RPBE//rev-vdW-DF2 gives the reaction SiH3SiH2* → SiH3* + SiH2* on Si-terminated NiSi2(111) an activation energy (Ea) relative to the adsorbed reactant state of 0.81 eV.

B2GP-PLYP-D3(BJ)//ωB97X-D3(BJ) gives the dissociation of gaseous SiCl₂(CO) into SiCl₂ and CO (remark: not checked against measurements) a BDE(0 K) of 0.07 eV.

PBE0-D3(BJ)/SMD//B3LYP-D4 predicts that the aqueous cleavage of the Hf-O bond of Hf(OH)3-OTi(OH)3 (a cluster model of doped or mixed HfO2) by HF2⁻ (3 additional explicit water molecules, 1 M etchant, pathway in which the metal first binds the incoming group) (remark: this method missed its lab check; includes the metal's uptake of water; the metal may hold too few waters; forms with a further bridge, which can be much lower, were left out) has a free energy of the pre-reaction complex with respect to the isolated reactants at 25 °C of -21.4 kJ mol⁻¹, a ΔG of the first intermediate (bond unbroken, new non-aqua ligand on the metal) vs. separated reactants at 25 °C of -77.2 kJ mol⁻¹, a Gibbs energy at 25 °C of the second transition state, where the hafnium–fluorine bond forms, referenced to infinitely separated reactants of -43.2 kJ mol⁻¹, a relative Gibbs energy ΔG of INT2 (bond uncleaved, incoming non-water group bound to the metal, 25 °C, separated reactants as zero) of -107.6 kJ mol⁻¹, a TS3 Gibbs energy vs. free reactants (3 H transfers, 25 °C) of -51.3 kJ mol⁻¹ and a free energy of intermediate 3 with respect to the isolated reactants at 25 °C (bond not yet cleaved, metal bearing a new group other than water) of -85.5 kJ mol⁻¹.

CCSD(T)//PBE0-D3(BJ) gives the gas-phase reaction SeF2 → SeF + F a bond dissociation enthalpy at 298 K of 340.4 kJ mol⁻¹.

rev-vdW-DF2 gives NH₃* dissociation into NH₂* + H* on the Rh(111) surface at an acac coverage of 1.9 nm⁻² (1.57 nm² cell, acac: acetylacetonate) (remark: this method missed its lab check on clean surfaces' barriers; the clean surface's cell may differ in width) an ETS(covered) − ETS(clean), both relative to the gas phase of -0.01 eV.

RPBE//r2SCAN+rVV10 gives the etch step *Co + *Cl → CoCl(g) (the Co is an adatom, and takes Cl from the terrace) on Co(0001) with 1.2 Cl per nm² on its terrace (0.84 nm² cell) (remark: not checked against measurements) an activation energy of 0.29 eV and a transition-state energy relative to the adsorbed products of 0.14 eV.

rev-vdW-DF2 gives solid Hf(hmds)(C5H5)Cl2 (molecular crystal, space group P-1, 2 formula units per primitive cell, hypothetical packing copied from the Ti analogue) (remark: this method missed its lab check on differences between like compounds; this functional's sublimation energies depend on the pseudopotentials) a magnitude of the static lattice energy (vibrations neglected) of 121.7 kJ mol⁻¹, an enthalpy of sublimation at 298 K, estimated as the static sublimation energy minus 2RT of 116.7 kJ mol⁻¹, an E(unrelaxed isolated molecule) − E(crystal per molecule) of 126.1 kJ mol⁻¹ and an energy of the gas-phase optimised molecule relative to the isolated molecule in its crystal conformation of -4.5 kJ mol⁻¹.

LAK gives B2 MgRh (remark: not checked against measurements) a ballistic conductance per unit area across the (001) plane of 0.960 ×10¹⁵ S/m², a ballistic conductance per unit area across the (110) plane of 0.966 ×10¹⁵ S/m², a ballistic conductance per unit area across the (111) plane of 0.998 ×10¹⁵ S/m² and a direction-averaged specific Sharvin conductance of 0.971 ×10¹⁵ S/m².